Computed values

| crystal | system | theory | remark | (-1/-2) charge transition level above the VBM of β-Ga₂O₃ [eV] | (-2/-3) charge transition level above the VBM of β-Ga₂O₃ [eV] |
|---|---|---|---|---|---|
| Ga vacancy near the interface of amorphous Al2O3 on β-Ga2O3(-201) | β-Ga₂O₃, 2.3 Å from interface 1 | HISS | one site in one model; the same calculation in HSE06 missed its lab check | 2.62 | 2.98 |